[r²SCAN] hexagonal Zr-Zn compound ZrZn₂ in P6₃/mmc: density = 7.19 g/cm³, cohesive energy = 3.23 eV/atom, states at Fermi level = 0.259 per eV per atom; vs experiment: ZrZn2 (cubic, Fd-3m): density = 7.16 g/cm³
[r²SCAN+U] orthorhombic strontium manganese oxide SrMnO₂ in Pmmn: largest atomic moment = 4.04 μB, magnetisation = 0.00 T, lead of parallel spins over the best other order = -66.2 meV per magnetic atom
[r²SCAN+rVV10] orthorhombic cesium silver hafnium sulfide Cs₂Ag₂HfS₄ in C222: formation energy = -1.23 eV/atom
[r²SCAN] monoclinic calcium europium oxide CaEu₂O₃ in C2/c: density = 7.05 g/cm³, energy above competing phases = 35 meV/atom, cohesive energy = 5.55 eV/atom, states at Fermi level = 0.35 per eV per atom
[HSE06+D3] tetragonal ordered BiOI₀.₅Br₀.₅ in P4/nmm: calculated least direct gap = 2.83 eV, density = 8.40 g/cm³
[HSE06] triclinic sodium silver bromide NaAgBr₄ in P-1: calculated band gap = 0.99 eV
[r²SCAN+rVV10] tetragonal sodium barium gadolinium telluride NaBa₂GdTe₄ in I4/mmm: volume = 38.3 Å³/atom
[r²SCAN+rVV10] triclinic nickel uranium oxide Ni₃UO₆ in P-1: net magnetic moment = 0.00 μB/atom